Simulation summary

[PET-OMat-S (machine-learned potential)] magnesium germanium nitride (MgGeN2) (space group R3m, no. 160), (11-20) surface, thickness t = 9.6 Å: surface energy = 1.12 J m-2
[GGA-PBE] Zr2GeSiO8 (space group I-4, no. 82): calculated max. energy gap near EF = 3.974 eV, calculated energy gap between occupied and unoccupied states = 3.974 eV
[GGA-PBE] niobium palladium silicide NbPdSi (space group Pnma, no. 62), (001) surface, thickness t = 14.8 Å: calculated band gap = 0.00 eV
[GGA-PBEsol] Pt2GeSi (space group Pmn21, no. 31), (100) surface, thickness t = 5.5 Å: average nearest-neighbor distance ⟨dNN⟩ = 2.411 angstrom, film thickness (nucleus to nucleus) = 3.812 angstrom, separation of the closest pair of atoms = 2.370 angstrom
[GGA-PBE] cobalt triantimonide skutterudite, Co_Sb^{0}, cell size N_atoms = 32: net spin magnetic moment per cell = 1.999 Bohr magnetons, largest on-site spin moment = 1.700 Bohr magnetons
[GGA-PBEsol] chromium orthoniobate (CrNbO4) (space group I-4m2, no. 119): total magnetic moment per atom = 0.49 μB/atom
[GGA-PBE] ZrTiN2 (space group R-3m), (11-20) surface, 7.8 Å film: WF = 2.74 eV
[rev-vdW-DF2] Ge2As2Te5 (space group P-3m1, no. 164): unit-cell parameter a = 4.144 angstrom, c-axis lattice parameter = 16.70 angstrom [lab value: a = 4.084, c = 17.01 Å (trigonal)]
[GGA-PBEsol] orthorhombic tridymite (silicon(IV) oxide) (space group C2221, no. 20), (110) surface, thickness t = 4.3 Å: EA = 2.82 eV [lab value: SiO2 (amorphous): electron affinity = 0.9 eV (298 K)]
[LDA] Cs2SnI6 (space group Fm-3m) (remark: doubtful: it includes the strain energy of another functional's geometry): formation enthalpy = -1.22 eV atom⁻¹
[GGA-PBEsol] hexagonal diamond elemental silicon, (0001) surface, 6.4 Å thick hydrogen-passivated film: calculated smallest direct gap = 1.704 eV [lab value: bulk Si (Fd-3m): smallest direct gap = 3.37 eV (298 K)]
[LDA] LiAlPI (space group R3m, no. 160), (11-20) surface, thickness t = 4.2 Å (remark: doubtful: the cells may differ in a second way, such as a distortion that only some of them made, so their differences needn't come from the stated change): EA = 3.07 eV